Computed values

FeCuI2Cl2 in C2 / r2SCAN+U+rVV10 shifted to the HSE06 gap / calculated E_onset − Eg: 0.11 eV / E_onset (direct absorption, α = 10/μm): 2.12 eV / absorption coefficient at 589 nm from direct transitions: 9.4 per μm / theoretical maximum power conversion efficiency of a 0.5 μm thick solar cell from direct absorption: 23.0 %
PbLiSb in P4/nmm / r2SCAN+rVV10 shifted to the HSE06 gap / calculated E_onset − Eg: 0.68 eV / E_onset (direct absorption, α = 10/μm): 1.25 eV / absorption coefficient at 589 nm from direct transitions: 120 per μm / theoretical maximum power conversion efficiency of a 0.5 μm thick solar cell from direct absorption: 8.5 %
MnZn3Se4 in I-42m / r2SCAN shifted to the HSE06 gap / calculated E_onset − Eg: 0.10 eV / E_onset (direct absorption, α = 10/μm): 3.54 eV / absorption coefficient at 589 nm from direct transitions: 0.00 per μm / theoretical maximum power conversion efficiency of a 0.5 μm thick solar cell from direct absorption: 10.8 %
BiBaBS4 in P21/m / r2SCAN shifted to the HSE06 gap + spin-orbit coupling / calculated E_onset − Eg: 0.09 eV / E_onset (direct absorption, α = 10/μm): 2.46 eV / absorption coefficient at 589 nm from direct transitions: 0.00 per μm / theoretical maximum power conversion efficiency of a 0.5 μm thick solar cell from direct absorption: 16.6 %
La3InSe6 in Cmc21 / r2SCAN+rVV10 shifted to the HSE06 gap / calculated E_onset − Eg: 0.18 eV / E_onset (direct absorption, α = 10/μm): 3.14 eV / absorption coefficient at 589 nm from direct transitions: 0.00 per μm / theoretical maximum power conversion efficiency of a 0.5 μm thick solar cell from direct absorption: 7.8 %
K5CuO2(CO3) in Aem2 / r2SCAN shifted to the HSE06 gap / calculated E_onset − Eg: 0.35 eV / E_onset (direct absorption, α = 10/μm): 4.20 eV / absorption coefficient at 589 nm from direct transitions: 0.00 per μm / theoretical maximum power conversion efficiency of a 0.5 μm thick solar cell from direct absorption: 3.6 %
InNF in C2/m / r2SCAN+rVV10 shifted to the HSE06 gap / calculated E_onset − Eg: 1.04 eV / E_onset (direct absorption, α = 10/μm): 3.43 eV / absorption coefficient at 589 nm from direct transitions: 0.00 per μm / theoretical maximum power conversion efficiency of a 0.5 μm thick solar cell from direct absorption: 1.6 %
NaGaTeSe in Cc / r2SCAN+rVV10 shifted to the HSE06 gap / calculated E_onset − Eg: 0.16 eV / E_onset (direct absorption, α = 10/μm): 3.38 eV / absorption coefficient at 589 nm from direct transitions: 0.00 per μm / theoretical maximum power conversion efficiency of a 0.5 μm thick solar cell from direct absorption: 7.9 %